a-Al2O3/β-Ga2O3(-201), Al atom (bonded to 4 O at 1.85 to 1.93 Å; 1.7 Å from the defect's centre; 4.1 Å into the amorphous Al2O3 from the interface) at an O vacancy (charge 0; 4.4 Å into the amorphous Al2O3 from the interface) in a stack by PBEsol ΔSCF on HSE06 geometries (remark: atoms' shifts narrowly missed their lab check; one small model of the interface; the glass has partly ordered; the frozen core made Al's shifts 12% off in test molecules) -> Al 2p binding energy shift relative to the average inside the defect-free amorphous Al2O3 -0.83 eV, Al 2p initial-state shift with respect to the average binding energy in the interior of the amorphous Al2O3 without the defect 0.03 eV, final-state shift ΔE_FS(Al 2p) vs. the mean line inside a-Al2O3 without the defect -0.86 eV
solid Ru(C10H16)(cod) (C10H16 has SMILES C=C[CH-]CCC(C)=C([CH2-])C), molecular crystal, space group Pbca, 8 formula units per primitive cell by rev-vdW-DF2 (remark: this method missed its lab check on differences between like compounds; this functional's sublimation energies depend on the pseudopotentials) -> electronic energy change on sublimation (no vibrational terms) 118.8 kJ mol⁻¹, enthalpy of sublimation at 298 K, estimated as the static sublimation energy minus 2RT 113.8 kJ mol⁻¹, negative of the intermolecular lattice energy 121.2 kJ mol⁻¹, conformational energy change from the in-crystal to the relaxed gas-phase geometry -2.4 kJ mol⁻¹
a-SiO2 with 1.4 free OH/nm², one impact of a neutral 50 eV Ar atom, incident at 75° from the normal, on a line that passes 1.09 Å from O 0.7 Å below the top and 0.87 Å from Si 1.7 Å below the top, slab at 0 K by r2SCAN molecular dynamics (remark: not checked against measurements; one trajectory, not a mean; a learned potential made the glass) -> polar exit angle θ_f of scattered Ar, measured from the normal 53 degrees, angular deflection of the scattered argon from its initial direction 57 degrees
SiH3SiH2* on Cl-precovered Ru(0001), 5.9 Cl nm⁻², 1.02 nm² cell by r2SCAN+rVV10//rev-vdW-DF2 (remark: the same calculation in rev-vdW-DF2 missed its lab check on clean surfaces; an adsorbate has partly split) -> E_form using SiH4 gas and H2 gas as references -3.15 eV
substrate-free TiO2 film (tetragonal rutile, P42/mnm) with (110) orientation and 6 layers of cations, 2×1 cell, bare, doped with 1 Sr for Ti and 1 O vacancy per 38 Å² cell, dopants in the second cation layer by PBEsol on r2SCAN+rVV10 geometries (remark: not checked against measurements) -> solution energy (taking up rock-salt SrO and giving off rutile TiO2) 0.536 eV per Sr, change in E_vac(dopant side) − E_vac(far side) due to doping 0.32 eV
a-In–Ga–Zn–O with cation ratio In:Ga:Zn = 1:4:1, O atom (bonded to 3 Ga at 1.85 to 1.99 Å), defect-free, quenched sample 5 by LAK on r2SCAN geometries (remark: such values missed their lab check; a learned potential made the glass) -> ¹⁷O quadrupolar coupling constant C_Q 4.52 MHz
amorphous In-Ga mixed oxide with a molar In-to-Ga ratio of 2:1, Ga atom (bonded to 5 O at 1.83 to 2.06 Å), defect-free, quenched sample 6 by LAK on r2SCAN geometries (remark: such values missed their lab check; a learned potential made the glass) -> ⁷¹Ga quadrupolar coupling constant C_Q -16.0 MHz
interstitial H near the Al2O3/Si(001) interface, 0.2 Å into the amorphous Al2O3 from interface 1, the upper (001) face of Si against Al2O3, bonded to 1 O at charge +1, bonded to 1 Si at charge -1 by HSE06 hybrid DFT (remark: one site in one model; includes a wider rearrangement of the stack; its rebonding leaves an atom further out short of a bond; not converged with the cell's size; its depth differs with its charge; this method missed its lab check) -> effective electron correlation energy, U_eff, of the defect in charge state 0 -0.62 eV
a free-standing (010) film of 9 cation layers cut from θ (C2/m) Al2O3, indexed on a 11.8 × 2.9 × 5.6 Å cell, bare by one-shot HSE06 on r2SCAN+rVV10 orbitals and geometries (remark: not checked against measurements; the k-mesh can miss a band edge) -> mean ionization potential (IP) of the top and bottom surfaces 8.13 eV, electron affinity referenced to the mean vacuum level of the two surfaces 3.40 eV, calculated bandgap energy (counting any surface states) 4.73 eV
single Ti atom adsorbed on the Pt(111) surface at a biaxial tensile strain of 1.5% by DFT (PBEsol) (remark: not checked against measurements) -> E_a for hopping along the fast-diffusion direction 0.297 eV
wurtzite AlN (P63mc), Be on Al's site next to Zn on Al's site, in its lowest form at each charge by HSE06 hybrid DFT (remark: not checked against measurements) -> relaxation volume in charge state -1 with the Fermi level at the valence band maximum 0.0 Å^3, relaxation volume of the defect with charge -1, electron chemical potential at the CBM -7.0 Å^3, rate of change of the formation energy with equibiaxial tensile strain in (001), charge -1, Fermi level at the top of the valence band -135 meV/%, strain derivative of the defect formation energy for uniaxial stress along [100] (tensile strain positive), charge state -1, E_F at the VBM, minimum over defect orientations -49 meV/%, max. dE_f/dε over orientations (uniaxial stress ∥ [100], tensile ε > 0, q = -1, E_F = E_VBM) -45 meV/%
NH2 on clean TaC(100), coverage 0.78 per nm², intact by RPBE (remark: the same calculation in r2SCAN+rVV10 missed its lab check) -> E_ad (negative values indicate attraction to the surface) -2.67 eV
a bilayer of SnSSe (S-Sn-Se from the bottom) on SnSe2 in AbC AcB stacking, sites lettered from the bottom, anions in capitals, strained to a common lattice by rev-vdW-DF2 with spin-orbit coupling (remark: not checked against measurements) -> energy of the valence band top at the Gamma point measured from the vacuum level above -5.742 eV, wavefunction weight on layer 1 from the bottom at the valence band edge E_v 100 %, wavefunction weight on layer 2 from the bottom at the valence band edge E_v 0.00 %, CBM energy at the M point referenced to the top-surface vacuum level -5.388 eV, fraction of the CBM state localized on layer 1 from the bottom 13 %, fraction of the CBM state localized on layer 2 from the bottom 87 %
the aqueous cleavage of the Si-N bond of SiF2-NH in the ring SiF2NH(SiH2NH)3 (a cluster model of silicon nitride) by acid hydrolysis with H3O⁺, 3 further explicit waters, etchant at 1 mol/L, associative path by LC-ωPBE-D3(BJ)/SMD//B3LYP-D4 (remark: this method missed its lab check) -> free energy of the pre-reaction complex with respect to the isolated reactants at 25 °C 31.2 kJ mol⁻¹, Gibbs free energy of the first transition state (Si-O bond formation) relative to the separated reactants at 25 °C 53.7 kJ mol⁻¹, relative Gibbs energy of intermediate 1 (adduct, 25 °C, separated reactants = 0) 15.9 kJ mol⁻¹, Gibbs free energy of the second intermediate (adduct) relative to the separated reactants at 25 °C 7.1 kJ mol⁻¹, Gibbs free energy change from the isolated reactants to transition state 3 (silicon–nitrogen bond scission) at 25 °C 27.1 kJ mol⁻¹, ΔG(separated reactants → product complex) at 25 °C -49.1 kJ mol⁻¹
a-In–Ga–Zn–O with cation ratio In:Ga:Zn = 3:1:1, O atom (bonded to 3 In and 1 Ga; 3.08 Å from the defect) at an O vacancy holding one H (charge -1; as H on metal; the missing O was bonded to 4 In; nearest metals In at 2.2 Å, In at 2.3 Å, In at 2.5 Å, In at 2.6 Å and Ga at 3.5 Å) by HSE06 on r2SCAN geometries (remark: such values missed their lab check; a learned potential made the glass; it may ionize in a larger cell; metals trap two of the electrons, and in HSE06 such forms are almost never as stable as charge +1) -> ¹⁷O quadrupolar coupling constant C_Q -1.72 MHz
{Rh(acac)(CO), HF} reactant complex of the gas-phase oxidative addition giving RhH(acac)F(CO), singlet; acac: acetylacetonate by PW6B95-D3(BJ)//ωB97X-D3(BJ) (remark: not checked against measurements) -> 298 K enthalpy referenced to the isolated reactants -57.3 kJ mol⁻¹